Calculated properties

Ta3VO10 [Amm2, orthorhombic], +1.5% (100) biaxial strain / PET-MAD-S 1.6 (machine-learned potential) / atomic volume: 16.7 Å3/atom
In3P2As [I-4m2, tetragonal] / DFT (LDA) / min. optical phonon freq. at Γ (imag. as negative): 54.60 cm⁻¹
Cr3SnP [P-42_1m, tetragonal] / DFT-PBEsol (remark: doubtful) / atomic volume: 14.6 Å3/atom
Zn2GeSiN4 [Pc, monoclinic], +2.4% axial strain along [001] at fixed cross-section / DFT-PBEsol / avg. NN distance rNN: 1.856 angstrom / minimum distance from Si to its nearest neighbors: 1.761 angstrom / first-shell Si bond distance (max.): 1.788 angstrom
LaBiAl2O6 [Fm-3m, cubic], with the lattice vectors of LaLuAl2O6 / DFT-PBEsol / avg. NN distance rNN: 2.013 angstrom / mean Bi-site bond distance (CN = 12): 2.629 angstrom
VGeO4 [Cmmm, orthorhombic], with the lattice vectors of MnGeO4 / revPBE / net spin moment: 0.17 μB/atom
WTaSi2 [Pmc2_1, orthorhombic] / DFT-r2SCAN / atomic volume: 14.7 Å3/atom
MgS [P6_3mc, hexagonal] / DFT-PBEsol / a-axis length: 4.003 angstrom / unit-cell edge length c: 26.02 angstrom / theoretical density: 2.074 g/cm^3 / avg. NN distance rNN: 2.446 angstrom / minimum distance from Mg to its nearest neighbors: 2.443 angstrom / first-shell Mg bond distance (max.): 2.451 angstrom [lab value: MgS (Fm-3m): density = 2.68 g/cm³ (pycnometry)]
Zr3SiO8 [P-43m], +2.4% uniaxial strain along [110] / DFT-PBEsol / atomic volume: 10.6 Å3/atom
Lu2Si2O7 [Fd-3m] / DFT-PBEsol / low-frequency dielectric constant: 17.5
simple cubic Bi [Pm-3m, cubic] / DFT-r2SCAN / a-axis length: 3.255 angstrom / theoretical density: 10.07 g/cm^3 / avg. NN distance rNN: 3.255 angstrom [lab value: Bi (phase not stated): density = 9.8 g/cm³ (solid phase)]
V2HfMoS8 [Cmmm, orthorhombic] / DFT-PBE / formation energy per atom: -0.81 eV/atom